Formula; System; Method; Remark; Energy of the passivation reaction with O2 and N2 molecules as atom reservoirs, Fermi level at the mid-gap of Al0.25Ga0.75N, exothermic < 0 [eV]
O on the N site of a two-Si-coordinated N dangling bond near the interface of Si3N4 on the polar surfaces of Al0.25Ga0.75N; 1.8 Å into the amorphous Si3N4 from interface 2, the N face, (000-1), of Al0.25Ga0.75N against Si3N4; DFT (r2SCAN); "one site in one model; not checked against measurements"; -4.15